Simulation summary

When Y on Ge's site in rutile GeO2 (P42/mnm) (charge +1, spin 1, about C2v symmetry, nucleus: O with 3 Ge at 1.87 to 1.92 Å, 2.55 Å from the atom with the most spin, mean of 4 alike) is calculated with r2SCAN on HSE06 geometries (remark: in a test radical the isotropic part was over 25% off the all-electron value), the ¹⁷O isotropic hyperfine coupling constant is -2.45 MHz and the electron–nuclear dipolar coupling constant T for ¹⁷O (A∥ = A_iso + 2T) is -4.01 MHz. When the bimolecular oxidative-addition reaction between Pt(CH3)2(CO)2(g) and SiH2Cl2(g) producing Pt(SiH2Cl)(CH3)2Cl(CO)2(g) is calculated with PW6B95-D3(BJ)//ωB97X-D3(BJ) (remark: the same calculation in ωB97M-V missed its lab check on activation energies; part of the path wasn't followed, so the barrier may be higher), the enthalpy barrier at 298 K with respect to the free reactants on the singlet potential energy surface is 155.9 kJ/mol. We ran DD-r2SCAN + one-dimensional multiphonon theory with HSE06 coupling on Si on Al's site next to a vacancy of N in wurtzite AlN (P63mc) (net spin 1 μB at charge +1 and 0 μB at charge 0) (remark: other routes probably dominate; depends on where the coupling is taken; such values missed their lab check badly, and real capture can be far faster) and found that its σn (direct multiphonon, 300 K, q = +1) is 1.1e-20 cm². When one H_N substitutional defect at 2.4 Å depth under the ε-TaN(10-11) surface with N termination is calculated with BEEF-vdW on rescaled rev-vdW-DF2 geometries (remark: the same calculation in rev-vdW-DF2 missed its lab check on pure metals; metastable, as the impurity lies lower away from the site), the substitution energy (H taken from gaseous ½ H2, N returned to gaseous NH3 minus 3/2 H2) is 2.37 eV and the segregation energy relative to the equivalent site 4.8 Å below the surface (negative if this site is favored) is -0.48 eV. When a Si dangling bond (backed by two C and one O) near the interface of SiO2 on 3C-SiC(001) (0.8 Å into the 3C-SiC from interface 1) is calculated with r2SCAN meta-GGA (remark: one site in one model; shallow levels aren't counted), the stable charge with the Fermi level at the VBM of 3C-SiC is 1 e and the stable charge with the Fermi level at the CBM of 3C-SiC is 0.00 e. We ran DD-r2SCAN on C on N's site next to Ge on Si's site in beta-Si3N4 (P63/m) (in its lowest form at each charge) (remark: the supercell may bias an open shell's anisotropy; not checked against measurements) and found that its slope of the defect formation energy versus biaxial strain in the (001) plane (tensile positive) for charge state 0 is -276 meV/%, its strain derivative of the defect formation energy for uniaxial stress along [100] (tensile strain positive), charge state 0, minimum over defect orientations is -86 meV/% and its rate of change of the formation energy with uniaxial-stress tensile strain along [100], q = 0, highest value over orientations is -70 meV/%. When a Zn atom (bonded to 4 O and 1 H; to 4 O without the defect; 2.06 Å from the defect) at interstitial H (charge -1; as H on metal; nearest metals Zn at 1.9 Å, In at 2.0 Å, Zn at 2.1 Å, Zn at 2.8 Å and In at 3.3 Å) in a-InZnO (In:Zn = 2:1) is calculated with HSE06 on r2SCAN geometries (remark: such values missed their lab check; a learned potential made the glass; usually not the lowest form at this charge), the ⁶⁷Zn quadrupole coupling C_Q (eQV_zz/h) is -11.3 MHz. We ran RPBE on diffusion of the interstitial N along the coincidence interface of Al3Sc(111) with Ta-terminated WC-type TaN(0001) (1:4 supercell match, relative rotation 0°, with the strain (-1.6% and -1.6%) applied to TaN) (remark: the same calculation in r2SCAN missed its lab check; an idealized interface) and found that its diffusion barrier along [10-1] is 1.13 eV, its diffusion barrier along [-12-1] is 1.13 eV, its migration barrier along the easiest direction, referenced to bulk is 0.23 eV and its migration barrier in the easiest direction minus the bulk's, plus the segregation energy is -0.12 eV.